Computed values

IrAl₆Si₂ (P-62m)
functional: r2SCAN
formation enthalpy: -0.3 eV/atom

SrPS₃ (P2₁/c), Sn dopant on a P site, x_Sn = 25%
functional: DD-PBE0
theoretical largest energy gap near the Fermi level: 2.534 eV
theoretical highest occupied to lowest unoccupied eigenvalue gap: 1.394 eV
net μ_spin per cell: 1 Bohr magnetons
maximum local spin moment: 0.109 Bohr magnetons

Pt₃Cu (R-3m), (10-10) slab, 3.9 Å slab
functional: PBEsol
E_surf: 2.1 J m-2

Nb₄Au (C2/m), (100) slab, 6.7 Å slab
functional: r2SCAN
E_surf: 3.3 J m-2

Y₂Ni₄ZnAs₃ (P-4m2)
functional: optB86b-vdW
near-Fermi-level density of states (DOS, window half-width ≈ 0.4 eV): 0.559 states/eV per atom

full-Heusler MnCo₂Al, Be dopant on a Co site, 1/16 substitution
functional: r2SCAN
energy of substitution: 0.1 eV

PtSbSe (P3m1), (11-20) surface, 15.5 Å film
functional: PBEsol
near-Fermi-level density of states (DOS, window half-width ≈ 0.2 eV): 0.363 states/eV per atom

GeS, neutral Ge vacancy in a sheet, 32-atom cell, Ge-rich
functional: PBEsol
E_f: 2.5 eV

Ti₂CuAl (P2₁/m), (001) slab, 7.5 Å slab
functional: PBEsol
near-Fermi-level density of states (DOS, window half-width ≈ 0.2 eV): 1.646 states/eV per atom

SbTe₅ (P2/m), In dopant on a Sb site, 1/4 substitution
functional: HSE06
energy of substitution: -0.7 eV

Cd₂SnGePSb₃ (P1)
functional: MS-PBEl
volume per atom: 31 Å³ per atom

orthorhombic CaTiO3 (Pnma)
functional: HSE06
formation enthalpy: -3.3 eV/atom
experiment: formation enthalpy -1660.6 kJ/mol (298 K)

Sc2AuAl3 (P63/mmc), (10-10) surface, 13.9 Å film
functional: r2SCAN
work function Φ: 3.6 eV

In₃Sn (P4/mmm)
functional: HSE06
near-Fermi-level density of states (DOS, window half-width ≈ 0.4 eV): 0.445 states/eV per atom

Al₄SeS₃Cl₄ (P3m1)
functional: r2SCAN+D3(BJ)
volume per atom: 24 Å³ per atom

In₄GaAlN₆ (R3), C dopant on a N site (next to 4 In), 1/12 substitution
functional: PBEsol
theoretical largest energy gap near the Fermi level: 0.206 eV
theoretical highest occupied to lowest unoccupied eigenvalue gap: 0.000 eV

NbFe2 (Fd-3m), neutral Nb-on-Fe antisite, 24-atom cell
functional: r2SCAN
average outward relaxation of the first-neighbor shell around the defect: 0.050 Å
maximum atomic displacement in the host lattice: 0.058 Å

Fe₃CoNi₃ (R3m), (11-20) slab, 3.7 Å slab
functional: r2SCAN
magnetization M: 1.9 μB/atom

K₃NbO₂S₂ (Fmm2)
functional: MACE-MPA-0 (machine-learned potential)
lowest zone-center optical phonon frequency (negative if imaginary): -29.89 cm-1

VCr3Fe10 (Amm2)
functional: PBEsol+DMFT
largest long-lived d-shell local moment in the paramagnetic state: 1.948 Bohr magnetons
maximum equal-time d-shell moment: 2.413 Bohr magnetons

TiCoSi (P4/nmm), neutral Ti-on-Si antisite defect, pure-element reservoirs, 24-atom supercell
functional: mBEEF
E_f: 2.9 eV

akimotoite (MgSiO₃) (R-3), Cr dopant on a Si site, 1/8 substitution
functional: r2SCAN
net μ_spin per cell: 2 Bohr magnetons
maximum local spin moment: 1.829 Bohr magnetons

MnGaGe (I4/mmm), (001) surface, 11.5 Å film
functional: r2SCAN
work function Φ: 4.9 eV

Ruddlesden-Popper Ba2ZrO4 (I4/mmm), Ta substituting for Ba, 1 in 10
functional: r2SCAN+D3(BJ)-ATM
energy of substitution: 6.5 eV